Computed values

Task: estimate the PBEsol result for interstitial He (Heᵢ) in zinc-blende SZn (F4̄3m) (in the lowest form on its migration path) (remark: not checked against measurements).
Answer: one third of the trace of the isotropic elastic dipole tensor, Tr(P)/3, in the 0 charge state (positive if the defect expands the lattice) 2.1 eV